crystal; space group; system; functional; electron affinity [eV]
barium copper antimonide (BaCuSb); P6₃/mmc; (112̄0) surface, slab thickness = 9.1 Å; WC; 2.70
Pb₂SeTe; P4/nmm; (001) surface, slab thickness = 12.6 Å; HSE06 hybrid DFT; 3.60